Calculated properties

According to r2SCANh, of the electrons alone, at long wavelengths, orthorhombic perovskite HfCaO3 has a double refraction of 0.014 and a refractive index of 1.978.

According to HSEsol, Al4SbAs3 in P-43m has a cell volume per atom of 24.0 Å^3/atom.

According to r2SCAN, cubic CoFe7 in Im-3m, No. 229 has a max. atomic moment of 2.82 Bohr magnetons, a saturation magnetic polarisation J_s of 2.55 T, a Fermi-level spin polarization magnitude of 64 % and a ferromagnetic stabilization energy relative to the lowest competing magnetic order of 180 meV per magnetic atom.

At the r2SCAN level, orthorhombic Al5Cu5Pr2 in Pmmm, No. 47 shows a density ρ of 6.02 g/cm^3, an energy relative to competing phases of -11 meV/atom and an electronic DOS g(E_F) of 0.30 per eV per atom.

At the r2SCAN level, cubic Zn2Ti4O in Fd-3m, No. 227 shows a net magnetic moment μ of 0.00 μB per atom.

At the r2SCAN level, the (100) surface of TiMo7 in P4/mmm shows a surface energy of 2.96 J m-2.

At the r2SCAN+rVV10 level, PrSeBr in P21/c shows a density ρ of 5.33 g/cm^3 and an energy relative to competing phases of 20 meV/atom.

At the r2SCAN level, tetragonal Ni2Fe3 in P4/mmm, No. 123 shows a cell volume per atom of 11.3 Å^3/atom.